According to DFT-r2SCAN, an O vacancy with added H near the interface of amorphous Al2O3 on amorphous InGaZn4O7 (0.1 Å into the amorphous Al2O3 from interface 1) (remark: one site in one model; a nearby site is lower; a lower state of another sort isn't counted; a lower structure may be missing; the passivant doesn't stay bonded at the defect; includes a wider rearrangement of the stack; not checked against measurements) has an E_b (positive if bound) vs. interstitial H 4.5 Å into amorphous Al₂O₃, E_F at the valence band maximum of amorphous InGaZn₄O₇ of -0.97 eV and an E_B, positive when bound, relative to interstitial H 4.5 Å deep in amorphous Al₂O₃, E_F at the centre of the amorphous InGaZn₄O₇ gap of -0.97 eV.